Computed values

When neutral Pd on the Ga site (site 1 of 3) in orthorhombic Ba2Pt3PdGa4 (#21) (simulation box of 30 atoms) is calculated with r2SCAN+SOC, the D(E) averaged from about 0.4 eV below to about 0.4 eV above EF is 0.481 states/eV per atom. We ran DFT-r2SCAN on N on the O site (3-fold site) in monoclinic CaH2PbO2Br2 (#8) (1 in every 8 substituted) and found that its total magnetization of the cell is 1 Bohr magnetons. We ran DFT-r2SCAN on trigonal TiSiC2 (#156) (remark: doubtful) and found that its average electron effective mass is 0.30 m_e. When a neutral Rh vacancy in a sheet of RhPoBr (36-atom cell) is calculated with DFT-r2SCAN (remark: doubtful), the conduction band minimum below the vacuum level is 4.56 eV. We ran DFT (LDA) on the (11-20) surface plane of trigonal Li2TiN2 (#164) (6.1 Å thick film) (remark: doubtful: it includes the strain energy of another functional's geometry) and found that its specific surface energy is 1.71 J/m². When Pt on the Cd site in zinc-blende CdS (1 in every 16 substituted) is calculated with SCAN, the total magnetization of the cell is 2 Bohr magnetons and the maximum site-projected spin moment is 0.968 Bohr magnetons. When tetragonal antiperovskite Cr3NAs is calculated with DFT-HSE06, the computed band gap is 0.00 eV. When monoclinic Ga3SeS2 (#8) is calculated with PET-OMAD-S+D3(BJ) (machine-learned potential), the frequency of the lowest Γ-point optical mode (negative values denote imaginary frequencies) is 54.90 cm⁻¹.